{"formula": "A15 V₃Sb", "sg": "Pm3̄n", "xc": "HSE12s", "lowest zone-center optical phonon frequency (negative if imaginary) [cm^-1]": 106.2}